Calculated properties

rev-vdW-DF2 run on formation of 2 NH2* from N2H4* on Mo(110) at a precoverage of 4.5 N(CH3)2 nm⁻², 1.12 nm² cell (remark: this method missed its lab check on clean surfaces' barriers; the layer rearranges into a higher form than its reference, and a lower one may exist; the barrier may be too high, as the path starts above the reactants' lowest state) finished: E_TS − E_IS, with the adsorbed reactant as initial state = 0.83 eV, reverse activation barrier from the separately adsorbed products = 3.72 eV
optB88-vdW//rev-vdW-DF2 run on CCHCHCHCC* → CCHCHCHC* + C* on Rh(100) (remark: the same calculation in rev-vdW-DF2 missed its lab check) finished: E_TS − E_IS, with the adsorbed reactant as initial state = 1.13 eV
rev-vdW-DF2 run on *CH3CH(CH3)OH → *CH3CH(CH2)OH + *H on CH2CHCH2*-precovered Ir(111), 2.9 CH2CHCH2* nm⁻², 1.03 nm² cell (remark: this method missed its lab check on clean surfaces' barriers; the layer rearranges into a higher form than its reference, and a lower one may exist) finished: E_TS − E_IS, with the adsorbed reactant as initial state = 0.86 eV, coverage-induced shift of the transition-state energy from its clean-surface value, both relative to the gas phase = 0.47 eV
RPBE//rev-vdW-DF2 run on surface reaction HCOOH_ads → CHOH_ads + O_ads on Ru(0001) with 5.9 × 10¹⁴ cm⁻² of preadsorbed O, 1.02 nm² cell (remark: the barrier may be too high, as the path starts above the reactants' lowest state) finished: E_TS − E_IS, with the adsorbed reactant as initial state = 1.50 eV, reverse activation barrier from the separately adsorbed products = 0.80 eV, coverage-induced shift of the transition-state energy from its clean-surface value, both relative to the gas phase = 0.53 eV